Calculated properties

the reaction Ir(EtCp)(chd)* → Ir(cyclo[C(CHCH3)CHCHCHCH])(chd)* + H* on Ir(211) precovered with 7.7 NH per nm², 1.82 nm² cell, chd: 1,3-cyclohexadiene / harmonic transition-state theory on r²SCAN+rVV10//rev-vdW-DF2 (remark: the same calculation in rev-vdW-DF2 missed its lab check on clean surfaces' barriers; an adsorbate's ring lies on the surface, and has nearly left its metal; may be too fast, as any rise to the separated fragments isn't counted) / decadic logarithm of the forward rate coefficient in s⁻¹ at 200 °C 3.8 / decadic logarithm of the forward rate coefficient in s⁻¹ at 300 °C 5.4 / decadic logarithm of the forward rate coefficient in s⁻¹ at 400 °C 6.6